First-principles data

Formula  Space group  Case  Functional  Average nearest-neighbour interatomic distance [Å]  Average distance from the Sc site to its 5 nearest neighbors [Å]
Sr2Sc2O5  P4/mmm  on the lattice of Sr2Lu2O5  HSE  2.248  2.112